{"compound": "clean (100) surface of TiN", "system": "surface Ti atom (bonded to 5 N, and to O of the adsorbate; 0.1 Å below the adsorbate-free surface's top heavy atom) beside intact adsorbed EtCOOH, 0.86 nm⁻² coverage", "method": "r2SCAN ΔSCF on r2SCAN+rVV10 geometries", "remark": "its lab check passed, but had no case like this; at best metastable, as a reacted form is lower", "Ti 2p3/2 core-level shift with respect to the substrate line [eV]": 0.19, "ΔBE_initial(Ti 2p3/2) vs. substrate peak [eV]": 0.31, "ΔBE_final(Ti 2p3/2) vs. substrate peak [eV]": -0.12}